Calculated properties

Formula; System; Functional; Remark; Quadrupole coupling C_Q of ²H [MHz]; Field-gradient asymmetry η
amorphous InGaZnO4 of low density (5.24 g/cm³); "H atom (neighbours Ga at 1.59 Å (which has 3 O), Zn at 1.91 Å (3 O); nearest O at 2.64 and 2.73 Å) at an O vacancy holding one H (charge -1; as H on metal; the missing O was bonded to 2 In, 1 Ga and 1 Zn; nearest metals Zn at 1.8 Å, Ga at 1.9 Å, In at 2.0 Å, In at 2.6 Å and In at 3.8 Å)"; HSE06 on r²SCAN geometries; "such values missed their lab check, which had only other elements; a learned potential made the glass; it may ionize in a larger cell; metals trap two of the electrons, and in HSE06 such forms are almost never as stable as charge +1"; 0.084; 0.04
amorphous In-Ga-Zn-O (In:Ga:Zn = 5:1:6); "H atom (of a hydroxyl; nearest O at 1.002 and 1.61 Å; its O has Zn at 2.14 Å (which has 4 O), In at 2.20 Å (6 O), In at 2.40 Å (6 O)) at interstitial H (charge -1; as a hydroxyl; nearest metals In at 2.2 Å, Zn at 2.4 Å, Zn at 2.5 Å, In at 2.5 Å and In at 2.9 Å)"; LAK on r²SCAN geometries; "such values missed their lab check, which had only other elements; a learned potential made the glass; metals trap two of the electrons, and in HSE06 such forms are almost never as stable as charge +1; includes a lasting rearrangement of the glass"; 0.181; 0.10
amorphous In-Zn oxide (In:Zn = 1:3); "H atom (neighbours Zn at 1.75 Å (which has 3 O), In at 1.93 Å (5 O); nearest O at 2.72 and 2.92 Å) at an O vacancy holding one H (charge +1; as H on metal; the missing O was bonded to 2 In and 2 Zn; nearest metals In at 2.1 Å, Zn at 2.2 Å, In at 2.5 Å, Zn at 2.7 Å and Zn at 2.7 Å)"; r²SCAN; "such values missed their lab check, which had only other elements; a learned potential made the glass"; 0.040; 0.59